DFT results

When ordered Si0.25Ge0.75S2 in I-42m is calculated with rev-vdW-DF2, the orientationally averaged effective hole mass (harmonic average) is 1.132 m₀, the arithmetic mean of the Voigt and Reuss shear moduli is 18.14 GPa, the VRH Young's modulus is 46.03 GPa, the highest Γ-point phonon frequency of the simulation cell is 558.9 1/cm, the mixing energy relative to GeS2 and SiS2 in the P42/nmc structure is 0.017 meV/atom and the ν_VRH is 0.269.

We ran r2SCAN+rVV10 on AgYSTe in P2_1 and found that its orientationally averaged effective hole mass (harmonic average) is 0.478 m₀.

We ran MS-PBEl on ordered AlP0.5As0.5 in I-42d and found that its orientationally averaged effective hole mass (harmonic average) is 0.325 m₀.

We ran DFT-PBEsol on SnRbCl3 in Amm2 and found that its orientationally averaged effective hole mass (harmonic average) is 0.092 m₀.

When Pb2MgS2Se in P3m1 is calculated with EV93, the orientationally averaged effective hole mass (harmonic average) is 0.263 m₀.

When Ca4GeTe2S3 in C2 is calculated with DFT (r2SCAN), the orientationally averaged effective hole mass (harmonic average) is 0.626 m₀, the median optical transition energy is 4.986 eV and the mixing energy relative to Ca4GeS5 and Ca4GeTe5 in the I4 structure is 65.00 meV/atom.

We ran r2SCAN+rVV10 on a 2D sheet of ScGeBiTe4 in R3m (layer count 1) and found that its orientationally averaged effective hole mass (harmonic average) is 0.386 m₀.

We ran SCAN on Al5As3Sb2 in Imm2 and found that its orientationally averaged effective hole mass (harmonic average) is 0.309 m₀.

When Bi2MgF12 in P-1 is calculated with r2SCAN+D4 (remark: doubtful), the orientationally averaged effective hole mass (harmonic average) is 6.089 m₀.

When Al3In2PAs4 in Cm is calculated with DFT (r2SCAN), the orientationally averaged effective hole mass (harmonic average) is 0.374 m₀.

When a sheet of ScOCl in Pmmn (1 layer) is calculated with rVV10 (remark: doubtful: two programs disagree under rVV10), the orientationally averaged effective hole mass (harmonic average) is 1.910 m₀.

When MnGeCl4 in C2/m is calculated with rVV10 (remark: doubtful), the orientationally averaged effective hole mass (harmonic average) is 1.405 m₀.

When BaRbBr3 in Pmmn is calculated with DFT-PBEsol (remark: doubtful), the orientationally averaged effective hole mass (harmonic average) is 2.506 m₀.

When Tl2CaI4 in C2/m is calculated with DFT-PBEsol, the orientationally averaged effective hole mass (harmonic average) is 0.491 m₀.

When Ag6RbCsTe4 in C2/m is calculated with HISS, the orientationally averaged effective hole mass (harmonic average) is 0.625 m₀, the arithmetic mean of the Voigt and Reuss shear moduli is 5.48 GPa, the VRH Young's modulus is 13.70 GPa, the ν_VRH is 0.251, the longitudinal acoustic velocity (polycrystalline average) is 1.842 km s⁻¹ and the isotropic aggregate V_S is 1.063 km s⁻¹.

When Si2As2O in Cmc21 is calculated with LAK, the orientationally averaged effective hole mass (harmonic average) is 0.816 m₀ and the median optical transition energy is 5.028 eV.

We ran r2SCAN+D3(BJ) on a 2D sheet of BiCaBS4 in C2/m (layer count 1) (remark: doubtful) and found that its orientationally averaged effective hole mass (harmonic average) is 0.595 m₀.

When Mg4ZnCd3Te8 in C2 is calculated with r2SCAN+D3(BJ), the orientationally averaged effective hole mass (harmonic average) is 0.348 m₀.

We ran rVV10 on a sheet of BSe in R3m (4 layers) and found that its orientationally averaged effective hole mass (harmonic average) is 6.417 m₀.

We ran r2SCAN+D3(BJ) on a 2D sheet of ordered MoSe1.5Te0.5 in C2/m (2-layer slab) and found that its orientationally averaged effective hole mass (harmonic average) is 1.115 m₀.

When Al3GaY3N7 in Cm is calculated with DFT (r2SCAN) (remark: doubtful), the orientationally averaged effective hole mass (harmonic average) is 3.114 m₀.

We ran DFT-PBEsol on a 2D sheet of BiSbTe2Se and found that its orientationally averaged effective hole mass (harmonic average) is 0.370 m₀ and its mixing enthalpy ΔH_mix with respect to BiSbTe3 and BiSbSe3 in the same 2D structure is 14.91 meV/atom.

We ran TASK on a 2D sheet of ordered ZrS1.75Se0.25 in Cm (layer count 1) and found that its orientationally averaged effective hole mass (harmonic average) is 0.295 m₀.

We ran DFT (r2SCAN) on Bi2BaO6 in P-31m (remark: doubtful) and found that its orientationally averaged effective hole mass (harmonic average) is 2.357 m₀.

We ran DFT (r2SCAN) on TiHfSr2O6 in I4/m (remark: doubtful) and found that its orientationally averaged effective hole mass (harmonic average) is 1.749 m₀.

Measurements on Bi2Te3 (R-3m) find a hole mass of 0.2 m_e (300 K). When α-Bi2Te3 is calculated with DFT (LDA), the orientationally averaged effective hole mass (harmonic average) is 0.128 m₀.

When a 2D sheet of ScSbSe2Te in Cm (layer count 1) is calculated with DFT (LDA), the orientationally averaged effective hole mass (harmonic average) is 0.476 m₀.

We ran DFT (r2SCAN) on InMnCsCl6 in P312 (remark: doubtful) and found that its orientationally averaged effective hole mass (harmonic average) is 4.949 m₀.

When AlGa2In2N5 in C2 is calculated with MS1, the orientationally averaged effective hole mass (harmonic average) is 0.337 m₀.

When YCuS2 in P3m1 is calculated with vdW-DF-cx, the orientationally averaged effective hole mass (harmonic average) is 0.465 m₀.

When a 2D sheet of Sn2ZrS5Se in Cm (layer count 1) is calculated with r2SCAN+D3(BJ), the orientationally averaged effective hole mass (harmonic average) is 0.306 m₀.

We ran GLLB-SC on HgCd5S3Se3 in Cm and found that its orientationally averaged effective hole mass (harmonic average) is 0.308 m₀.